DFT results

We ran HISS on Hf2InMg in P4/mmm, #123 and found that its N(E) within ~0.4 eV of EF is 0.624 states/eV per atom.

When AgBaBiPdSb in Pma2, #28 ((2,2) superlattice) is calculated with r2SCAN, the density is 8.465 g/cc, the avg. NN distance rNN is 2.931 Å, the a-axis length is 6.897 Å, the lattice parameter b is 11.23 Å, the c is 6.909 Å and the avg. distance from Sb to its 4 NNs is 2.751 Å.